Calculated properties

second transition state in the aqueous cleavage of the Si-O bond of Si(CH3)3-OH (a cluster model of a low-k organosilicate) by OH⁻, 3 further explicit waters, etchant at 1 mol/L, associative path; at this point: Si-O breaks by B3LYP-D4/C-PCM → Si-O distance (bond to the leaving group) 2.319 Å, magnitude of the imaginary frequency 113 cm-1
the second transition state in the aqueous cleavage of the Si-O bond of Si(OSiH3)2(O⁻)-OSiH3 (a cluster model of SiO2 in an alkali) by OH⁻, 3 further explicit waters, etchant at 1 mol/L, associative path; at this point: Si-O breaks by B3LYP-D4/C-PCM (remark: continuum solvation is poor at so high a charge) → Si-O distance (bond to the leaving group) 2.239 Å, magnitude of the imaginary frequency 174 cm-1
first transition state in the aqueous cleavage of the Si-O bond of Si(C(CH3)3)(OH)2-OSiH3 (a cluster model of a low-k film or a silane's monolayer) by water, 3 further explicit waters, in pure water, associative path; at this point: Si-O forms and 2 H transfers by B3LYP-D4/C-PCM → Si-O distance (bond to the leaving group) 1.766 Å, magnitude of the imaginary frequency 711 cm-1, Si-O distance (forming bond) 1.840 Å, angle between the forming bond and the bond to the leaving group 168 degrees
third transition state in the aqueous cleavage of the Si-O bond of Si(OSiH3)(OH)2-OH (a cluster model of SiO2) by HF with H3PO4, 3 further explicit waters, etchant at 1 mol/L, its parts already together, associative path; at this point: Si-O breaks by B3LYP-D4/C-PCM → Si-O distance (bond to the leaving group) 2.234 Å, magnitude of the imaginary frequency 115 cm-1